Formula  System  Theory  Remark  Ca–O distance for the scissile bond (attacked to departing atom) [Å]  r(Ca_attacked–N_molecule) [Å]  Distance of the transferred hydrogen atom from the molecule's nitrogen atom [Å]  Interatomic distance between the departing O and the migrating H [Å]
amorphous phase of CaMgSi2O6  reaction Ca-O + NH3 → Ca-NH2 + H-O of one molecule with one Ca-O bond, typical site, 2.41 Å Ca–O bond between the attacked Ca (bonded to 7 O) and the leaving O (bonded to 1 Si and 3 Ca, at 98°, 101° and 161° to the bond), encounter complex before reaction  r2SCAN+rVV10  a learned potential made the glass; other bonds change too  2.58  2.68  1.03  1.81